DFT results

Within derived from HSE06, and from the Bethe-Salpeter equation (on r²SCAN's bands, from G0W0's gap), with any spin-orbit correction, ordered In0.5Ga1.5O3 [P-1] is found to have a first bright exciton energy with spin-orbit correction of 4.24 eV.

ordered ZnTe0.25Se0.75 [I-42m] was studied in HSE06 hybrid DFT, where its calculated energy band gap equals 2.24 eV.

RaAl4O7 [Pnma] was studied in r2SCAN meta-GGA, where its E_f equals -3.28 eV atom⁻¹.

Within r2SCAN meta-GGA, the double perovskite Ba2CaTeO6(100) surface is found to have a γ_surf of 1.18 J m⁻².